GGA-PBE run on (010) PdSeTe surface in C2/m, 4.0 Å thick film finished: work function φ = 4.39 eV